Calculated properties

compound, symmetry, system, functional, remark, result
Ga2TeS, P4/mmm, -, DFT (LDA), -, softest optical mode frequency at q = 0 (negative if unstable) -134.4 1/cm
CS2, Cmce, at p = 0.5 GPa, HSE06+D3, -, longest C bond length in the first coordination shell 1.542 Å; volumetric change -9.642 %
CF-type CaAl2O4, -, at p = 8 GPa, DFT-r2SCAN, -, electron effective mass m* 0.85 m_e
CSe2, P4_2/mnm, "P = 3 GPa, initial space group P42/mnm", rVV10, -, V/N 23.9 Å^3/atom
Y3ScBi4O12, Pm, -, DFT-HSE06, -, V/N 15.2 Å^3/atom
PbAs, P-3m1, -, r²SCAN+rVV10, -, "near-Fermi-level density of states (DOS, window half-width ≈ 0.2 eV) 0.275 states/eV per atom; average Fermi velocity 6.785 10⁵ m/s; total-energy difference E − E_C2/m 139.4 meV/atom"
Al2SbAs, R-3m, -, DFT-PBEsol, without LO-TO splitting, highest phonon wavenumber at q = 0 (without LO–TO splitting) 383 1/cm
Mg3Bi2S2Cl8, C2/m, -, r²SCAN+D3(BJ), -, "⟨d_NN⟩ (Mg site, 2-fold coordination) 2.367 Å"
CdBe2ZnS4, P3m1, -, DFT-PBEsol, -, "crystallographic density D_x 3.768 g/cm3; average nearest-neighbour interatomic distance 2.193 Å; cell parameter a 3.657 Å; lattice parameter c 12.33 Å; ⟨d_NN⟩ (Be site, 4-fold coordination) 2.173 Å"
Rb5CuBiAs, R3m, -, DFT-r2SCAN, -, m_h* (harmonic average over directions) 1.260 m_e
Zr2HgAl, Amm2, -, BEEF-vdW, -, V/N 21.2 Å^3/atom
FeI3, P63/mcm, on the lattice of RuI3, PBEsol+SOC, -, largest local magnetic moment (spin contribution) 3.317 μB; max. abs. orbital moment on a single atom 0.181 μB
Mn2AgSnS4, I-4, -, MACE-MPA-0 (machine-learned potential), -, softest optical mode frequency at q = 0 (negative if unstable) 44.63 1/cm
fcc Ir, Fm-3m, +3% biaxial strain in the (110) plane, DFT (LDA), -, "near-Fermi-level density of states (DOS, window half-width ≈ 0.2 eV) 0.955 states/eV per atom; average Fermi velocity 7.567 10⁵ m/s; ΔE vs. the undeformed cell 61.92 meV/atom; mean in-plane normal stress in the tension-positive convention 22.51 GPa"
TaCoPd6, P-6m2, on the lattice of TaNbPd6, DFT-HSE06, -, total magnetic moment per atom 0.31 μ_B/atom
BeCu2PbSe4, Ama2, sheared by +3% between the [010] and [001] axes, BEEF-vdW, -, "near-Fermi-level density of states (DOS, window half-width ≈ 0.4 eV) 0.422 states/eV per atom"
Ni5Ge, C2/m, +2% biaxial strain in the (100) plane, PET-OMat-S (machine-learned potential), -, ΔE vs. the undeformed cell 8.648 meV/atom; mean in-plane normal stress in the tension-positive convention 6.072 GPa
ZrNb2Ti3Ge2Si, Amm2, -, DFT-PBEsol, -, formation energy -0.73 eV/atom
Au2HgSiS3Se, Cm, -, DFT-PBEsol, -, crystallographic density D_x 7.464 g/cm3; average nearest-neighbour interatomic distance 2.269 Å; angle β between the conventional lattice vectors a and c 126.6 deg
Pb2CdBeSe4, P3m1, -, r²SCANh, -, computed min. direct gap 1.724 eV
Al2TeSe4, C2/m, with the lattice vectors of Ga2TeSe4, HSE06+D3, -, electron effective mass m* 0.29 m_e
BiSe2, P-1, -, DFT (LDA), doubtful: the gap is so narrow that the bands may be inverted, electron effective mass m* 0.12 m_e
hexagonal LiIO3, -, "[0001] axis strained by +2%, remaining dimensions unchanged", DFT-PBEsol, -, average nearest-neighbour interatomic distance 1.881 Å; minimum first-shell distance around I 1.832 Å; longest I bond length in the first coordination shell 1.832 Å
CaZn2O3, Immm, with the lattice vectors of SrZn2O3, DFT (LDA), -, electron effective mass m* 0.25 m_e